Simulation summary

Q: What does PBEsol ΔSCF on r²SCAN+rVV10 geometries give for a surface O atom (bonded to Ti, and to Ti of the adsorbate; accepting an H bond from O; level with the adsorbate-free surface's top heavy atom) beside the adsorbed product of the step O-Ti(NMe2)3* + OH → O-Ti(NMe2)2(OH)* + NMe2 (earlier: Ti(NMe2)4 binds at O-H and loses NMe2 as HNMe2) on hydroxylated anatase TiO2 (001) facet with 4.7 singly coordinated OH groups per nm² (surface coverage 0.78 nm⁻²) (remark: its lab check passed, but had no case like this; the real surface's full reconstruction is left out; the product may have lower forms)?
A: The core-level O 1s binding energy (from the vacuum level of the adsorbate-free surface, calibrated to one measured line) is 535.70 eV and the core-level O 1s binding-energy shift (relative to the substrate's own line) is 0.02 eV.

Q: What does HSE06 ΔSCF on r²SCAN+rVV10 geometries give for a surface O atom (bonded to 3 Hf, and to W of the adsorbate; 1.2 Å below the adsorbate-free surface's top heavy atom) beside reacted W(NtBu)2(NMe2)2 (turned into C12H31N4OW (with OH from the slab, on Hf and O)) on hydroxylated (-111) surface of monoclinic HfO2 with 2.3 terminal and 2.3 bridging OH groups per nm² (surface coverage 0.57 nm⁻²) (remark: its lab check passed, but had no case like this; other products may be lower)?
A: The core-level O 1s binding energy (from the vacuum level of the adsorbate-free surface, calibrated to one measured line) is 535.20 eV and the core-level O 1s binding-energy shift (relative to the substrate's own line) is 0.00 eV.

Task: estimate the PBEsol ΔSCF on r²SCAN+rVV10 geometries result for a surface O atom (bonded to H and 3 Al; 0.1 Å below the adsorbate-free surface's top heavy atom) beside the adsorbed product of the step H2 → H* + H* (H2 dissociates at a bond to H) on bare, unpassivated (0001) surface of the α polymorph of Al2O3 (surface coverage 0.73 nm⁻²) (remark: the product may have lower forms).
Answer: core-level O 1s binding energy (from the vacuum level of the adsorbate-free surface, calibrated to one measured line) 537.83 eV and core-level O 1s binding-energy shift (relative to the substrate's own line) 2.37 eV

Q: What does LAK ΔSCF on r²SCAN geometries give for an O atom (bonded to 3 Hf at 2.01 to 2.16 Å; 2.7 Å from the defect's centre; 4.1 Å into the monoclinic HfO2(010) from the electrode's outer plane) at H on O's site (2.0 Å into the monoclinic HfO2(010) from the electrode's outer plane) in a stack of TiN(001)/m-HfO2(010)/TiN(001) (+3.7 O/nm²) (remark: atoms' shifts narrowly missed their lab check; one small model of the interface; the oxide's binding energies are probably too high)?
A: The core-level O 1s binding energy (from the Fermi level, calibrated to one measured line) is 530.80 eV.

Task: estimate the HSE06 ΔSCF on r²SCAN+rVV10 geometries result for a surface O atom (bonded to 2 Zr, and to Si of the adsorbate; 0.1 Å above the adsorbate-free surface's top heavy atom) beside intact adsorbed Si2Cl6 on bare monoclinic ZrO2(-111) (coverage 0.75 per nm²) (remark: its lab check passed, but had no case like this; at best metastable, as a reacted form is lower).
Answer: core-level O 1s binding energy (from the vacuum level of the adsorbate-free surface, calibrated to one measured line) 535.60 eV and core-level O 1s binding-energy shift (relative to the substrate's own line) 0.43 eV

Task: estimate the PBEsol ΔSCF on r²SCAN+rVV10 geometries result for an O atom (in C10H10O3Sc; bonded to 2 O) of the adsorbed product of the step O-Sc(C5H5)2* + O3 → O-Sc(C5H5)(C5H5O3)* (earlier: ScCp3 binds at O-H and loses Cp as CpH) on (101) surface of α-cristobalite SiO2 with a single-silanol density of 4.9 nm⁻² (surface coverage 0.61 nm⁻²) (remark: its lab check passed, but had no case like this; the product may have lower forms; less sure, as electrons probably drifted into a level that the hole pulls down).
Answer: core-level O 1s binding energy (from the vacuum level of the adsorbate-free surface, calibrated to one measured line) 539.55 eV and core-level O 1s binding-energy shift (relative to the substrate's own line) 1.61 eV

Task: estimate the r²SCAN ΔSCF on r²SCAN+rVV10 geometries result for a surface O atom (bonded to Si, and to Hf of the adsorbate; level with the adsorbate-free surface's top heavy atom) beside reacted Hf(NMe2)4 (turned into C8H25HfN4 (with H from the slab, on O)) on Si0.5Ge0.5(100), with OH on each dimer's Si and H on its Ge, on alternate sides of the row (coverage 0.82 per nm²) (remark: its lab check passed, but had no case like this; one random arrangement of the alloy; other products may be lower).
Answer: core-level O 1s binding energy (from the vacuum level of the adsorbate-free surface, calibrated to one measured line) 534.82 eV

Q: What does HSE06 ΔSCF on r²SCAN+rVV10 geometries give for an O atom (in C2H2F3O2; bonded to H and C) of reacted CF3COOH (turned into C2H2F3O2 (with H from the slab, on Si)) on Si(111) with a full monolayer of H, one bound to each top Si atom (surface coverage 0.87 nm⁻²) (remark: other products may be lower)?
A: The core-level O 1s binding energy (from the vacuum level of the adsorbate-free surface, calibrated to one measured line) is 538.23 eV.

Q: What does r²SCAN ΔSCF on r²SCAN+rVV10 geometries give for a surface O atom (bonded to 3 La, and to Al of the adsorbate; 0.3 Å below the adsorbate-free surface's top heavy atom) beside the adsorbed product of the step O-AlCl2* + H2O → O-AlCl(OH)* + HCl (earlier: AlCl3 monomer binds at O-H and loses Cl as HCl) on hydroxyl-covered hexagonal La2O3(0001) bearing 10.0 OH groups per square nanometer (surface coverage 0.83 nm⁻²) (remark: its lab check passed, but had no case like this; one of several forms of this termination; the surface is metastable, as it has a lower form; the product may have lower forms; a little less sure, as it converged slowly)?
A: The core-level O 1s binding energy (from the vacuum level of the adsorbate-free surface, calibrated to one measured line) is 532.84 eV.

Task: estimate the HSE06 ΔSCF on r²SCAN+rVV10 geometries result for a surface O atom (bonded to H and 2 Zn; donating an H bond to O; 0.2 Å above the adsorbate-free surface's top heavy atom; one of 2 alike) beside the adsorbed product of the step O-InMe(dmp)* + H2O → O-In(OH)(dmp)* + CH4 (earlier: InMe2(dmp) binds at O-H and loses Me as CH4; dmp = 3-dimethylaminopropyl) on hydroxylated wurtzite ZnO(0001), with 5.6 bridging OH per nm² (coverage 0.92 per nm²) (remark: its lab check passed, but had no case like this; the slab has an unscreened polarization field; the slab's own field lowers the top's lines by roughly 0.2 eV against the substrate's; the product may have lower forms).
Answer: core-level O 1s binding energy (from the vacuum level of the adsorbate-free surface, calibrated to one measured line) 533.93 eV and core-level O 1s binding-energy shift (relative to the substrate's own line) 0.82 eV